Simulation summary

rhombohedral CuGaF6 [R-3, No. 148], at a temperature of 300 K
functional: r2SCAN
lattice thermal conductivity: 14 W/(m K)
isotopically pure lattice thermal conductivity: 14 W/(m K)
lattice thermal conductivity in 100 nm grains: 9.2 W/(m K)
lattice thermal diffusivity: 4.6 mm²/s
isochoric heat capacity: 3.03 MJ/(m³ K)
heat capacity weighted anharmonic linewidth percent of frequency: 1.7

rhombohedral Sr3DyRhO6 [R-3c, No. 167], at a temperature of 300 K
functional: r2SCAN
lattice thermal conductivity (a): 4.2 W/(m K)
lattice thermal conductivity (b): 4.2 W/(m K)
lattice thermal conductivity (c): 7.5 W/(m K)

monoclinic LiBa2B5O10 [P21/m, No. 11], at a temperature of 300 K
functional: r2SCAN
lattice thermal conductivity: 2.0 W/(m K)
isotopically pure lattice thermal conductivity: 2.1 W/(m K)
lattice thermal conductivity in 100 nm grains: 1.7 W/(m K)
lattice thermal diffusivity: 0.97 mm²/s
isochoric heat capacity: 2.06 MJ/(m³ K)
heat capacity weighted anharmonic linewidth percent of frequency: 2.4

beta-molybdenum digermanide [I4/mmm, No. 139], at a temperature of 600 K
functional: r2SCAN
remark: metallic, and in good metals electrons carry most of the heat; by r2SCAN, their part is 27 W/(m K) at 300 K; the lattice part leaves out scattering by electrons, so may be too high
lattice thermal conductivity: 10 W/(m K)
isotopically pure lattice thermal conductivity: 12 W/(m K)
lattice thermal conductivity in 100 nm grains: 8.6 W/(m K)
lattice thermal diffusivity: 3.9 mm²/s
isochoric heat capacity: 2.71 MJ/(m³ K)
heat capacity weighted anharmonic linewidth percent of frequency: 0.88

SmBi2O4Br [P4/mmm], at 600 K
functional: r2SCAN
lattice thermal conductivity: 3.2 W/(m K)
isotopically pure lattice thermal conductivity: 3.2 W/(m K)
lattice thermal conductivity in 100 nm grains: 2.6 W/(m K)
lattice thermal diffusivity: 1.4 mm²/s
isochoric heat capacity: 2.23 MJ/(m³ K)
heat capacity weighted anharmonic linewidth percent of frequency: 6.5

rhombohedral MgMnTi2O6 [R3, No. 146], at a temperature of 600 K
functional: r2SCAN+U
lattice thermal conductivity (a): 4.5 W/(m K)
lattice thermal conductivity (b): 4.5 W/(m K)
lattice thermal conductivity (c): 3.8 W/(m K)

tetragonal ordered ZnTe0.5S0.5 [P-4m2, No. 115], at a temperature of 300 K
functional: r2SCAN
lattice thermal conductivity: 13 W/(m K)
isotopically pure lattice thermal conductivity: 13 W/(m K)
lattice thermal conductivity in 100 nm grains: 5.2 W/(m K)
lattice thermal diffusivity: 7.8 mm²/s
isochoric heat capacity: 1.63 MJ/(m³ K)
heat capacity weighted anharmonic linewidth percent of frequency: 2.1

monoclinic erbium orthoniobate [C2/c, No. 15], at a temperature of 300 K
functional: r2SCAN
lattice thermal conductivity (a): 5.6 W/(m K)
lattice thermal conductivity (b): 4.2 W/(m K)
lattice thermal conductivity (c): 5.4 W/(m K)

tetragonal BaPr2CuO5 [P4/mbm, No. 127], at a temperature of 600 K
functional: r2SCAN
lattice thermal conductivity: 2.0 W/(m K)
isotopically pure lattice thermal conductivity: 2.0 W/(m K)
lattice thermal conductivity in 100 nm grains: 1.8 W/(m K)
lattice thermal diffusivity: 0.74 mm²/s
isochoric heat capacity: 2.66 MJ/(m³ K)
heat capacity weighted anharmonic linewidth percent of frequency: 6.2

tetragonal AlVAsO6 [P42nm, No. 102], at a temperature of 600 K
functional: r2SCAN+U
lattice thermal conductivity (a): 9.6 W/(m K)
lattice thermal conductivity (b): 9.6 W/(m K)
lattice thermal conductivity (c): 11 W/(m K)

trigonal Al2WO6 [P-31m, No. 162], at a temperature of 300 K
functional: r2SCAN
lattice thermal conductivity: 23 W/(m K)
isotopically pure lattice thermal conductivity: 23 W/(m K)
lattice thermal conductivity in 100 nm grains: 13 W/(m K)
lattice thermal diffusivity: 7.6 mm²/s
isochoric heat capacity: 3.00 MJ/(m³ K)
heat capacity weighted anharmonic linewidth percent of frequency: 0.84

orthorhombic Nb2PS10 [P21212, No. 18], at a temperature of 300 K
functional: r2SCAN+rVV10
lattice thermal conductivity: 1.3 W/(m K)
isotopically pure lattice thermal conductivity: 1.4 W/(m K)
lattice thermal conductivity in 100 nm grains: 1.0 W/(m K)
lattice thermal diffusivity: 0.95 mm²/s
isochoric heat capacity: 1.41 MJ/(m³ K)
heat capacity weighted anharmonic linewidth percent of frequency: 1.0

rhombohedral LiRuF6 [R-3, No. 148], at a temperature of 300 K
functional: r2SCAN
lattice thermal conductivity: 1.7 W/(m K)
isotopically pure lattice thermal conductivity: 1.7 W/(m K)
lattice thermal conductivity in 100 nm grains: 1.5 W/(m K)
lattice thermal diffusivity: 0.64 mm²/s
isochoric heat capacity: 2.70 MJ/(m³ K)
heat capacity weighted anharmonic linewidth percent of frequency: 7.3

K2SnO2 [P212121], at 300 K
functional: r2SCAN
lattice thermal conductivity: 1.1 W/(m K)
isotopically pure lattice thermal conductivity: 1.1 W/(m K)
lattice thermal conductivity in 100 nm grains: 0.94 W/(m K)
lattice thermal diffusivity: 0.66 mm²/s
isochoric heat capacity: 1.69 MJ/(m³ K)
heat capacity weighted anharmonic linewidth percent of frequency: 4.3

orthorhombic ZnNiPtO4 [Imma, No. 74], at a temperature of 600 K
functional: r2SCAN+U
lattice thermal conductivity: 16 W/(m K)
isotopically pure lattice thermal conductivity: 16 W/(m K)
lattice thermal conductivity in 100 nm grains: 8.0 W/(m K)
lattice thermal diffusivity: 4.5 mm²/s
isochoric heat capacity: 3.49 MJ/(m³ K)
heat capacity weighted anharmonic linewidth percent of frequency: 1.8

orthorhombic Ba2OI2 [Ibam, No. 72], at a temperature of 600 K
functional: r2SCAN+rVV10
lattice thermal conductivity (a): 0.37 W/(m K)
lattice thermal conductivity (b): 0.39 W/(m K)
lattice thermal conductivity (c): 0.88 W/(m K)